DFT results

Ga4In2P5As in P3m1, Cd_Ga (site 2 of 4), 1-in-16 replacement / r²SCAN+rVV10 (remark: doubtful) / total spin moment per cell: 0.332 μ_B / maximum spin magnetic moment on a single atom: 0.035 μ_B